Simulation summary

Formula, System, Method, Remark, "Hf 4f7/2 binding energy (referenced to the vacuum level of the adsorbate-free surface, calibrated to one measured line) [eV]"
"HfO2(-111) (monoclinic, hydroxylated, 2.3 terminal OH nm⁻² + 2.3 bridging OH nm⁻²)", "surface Hf atom (bonded to 6 O, and to F of the adsorbate; 1.5 Å below the adsorbate-free surface's top heavy atom; one of 2 alike) beside reacted F2 (split into 2 × F (on Hf)), surface coverage 0.76 nm⁻²", PBEsol ΔSCF on r2SCAN+rVV10 geometries, "its lab check passed, but had no case like this; its calibration, in a metal, may not carry over; other products may be lower; less sure for a transition metal in a compound", 21.08